Simulation summary

Sn2PdMg6 (P-62m, no. 189) by r2SCAN meta-GGA -> plasma energy 5.01 eV, root-mean-square Fermi velocity 7.80 ×10⁵ m/s, interconnect figure of merit ρλ 16.6 ×10⁻¹⁶ Ω m², smallest intraband plasma frequency 3.70 eV, ħω_p (max) 6.93 eV, ρλ product along the best axis 9.76 ×10⁻¹⁶ Ω m²
ScZnGaSi (Pmmm) by r2SCAN meta-GGA -> imaginary part of the dielectric constant due to interband transitions at 0.5 eV 27, imaginary part of the dielectric constant due to interband transitions at 0.75 eV 24, imaginary part of the dielectric constant due to interband transitions at 1 eV 20, imaginary part of the dielectric constant due to interband transitions at 1.25 eV 19, imaginary part of the dielectric constant due to interband transitions at 1.5 eV 27, imaginary part of the dielectric constant due to interband transitions at 2 eV 34
BaPd2Ga5 (Immm) by r2SCAN meta-GGA -> avg. Bader charge (Ba) 1.24 e, avg. Bader charge (Pd) -0.96 e, avg. Bader charge (Ga) 0.13 e
SnAgBa4 (C2/c, no. 15) by r2SCAN meta-GGA -> formation energy -0.40 eV atom⁻¹
RuPtGaAl (Pmmm) by r2SCAN meta-GGA -> mean interband ε″ (800–2500 nm) 17
ScBiBa2S5 (Cmc21, no. 36) by r2SCAN+rVV10 -> formation energy relative to the convex hull 98 meV/atom, E_coh 4.75 eV atom⁻¹, calculated density 4.79 g/cc, spin-orbit-corrected formation energy per atom -1.765 eV atom⁻¹
Ni21V2B6 (Fm-3m, no. 225) by r2SCAN meta-GGA -> avg. Bader charge (V) 1.23 e, avg. Bader charge (Ni) -0.04 e, avg. Bader charge (B) -0.27 e
CaCdAsH (R-3m) by r2SCAN meta-GGA -> d_NN(Cd–H) 1.90 Å, d_NN(Ca–H) 2.55 Å, d_NN(Cd–As) 2.65 Å, d_NN(Ca–As) 3.08 Å